* Zn₂MnPbBaAs₂O₂ (I4mm): WC (remark: doubtful: it includes the strain energy of another functional's geometry) heat of formation -1.04 eV atom⁻¹
* Al₂Ga₅As₅Sb₂ (R3m): GFN1-xTB (tight binding) volume per atom 24.7 Å³ per atom
* CuEu₂H₆ (P3̄m1): PBEsol+U+SOC magnetization M 1.52 Bohr magnetons per atom
* SnMgPbS₃ (P3m1): MS0 calculated direct band gap 0.821 eV
* PtPd2Ni4 (R3m), no spin: GGA-PBEsol N(E) within ~0.4 eV of E_F 2.167 states/eV per atom, total energy minus that of the run with ferromagnetic starting moments 65.88 meV per Ni atom
* LaAsSb (P4/nmm): GGA-PBEsol density 7.074 g cm⁻³, mean NN distance 3.013 Å, a-axis length 4.339 Å, cell length c 8.369 Å, ⟨d_NN⟩ (La site, 9-fold coordination) 3.212 Å
* Mo2RhAl (P4/mmm): GGA-PBEsol lowest ω_opt(Γ) (< 0 if imaginary) 135.4 1/cm
* AgLi₂F₃ (P3̄m1): r²SCAN m_e* 1.18 m0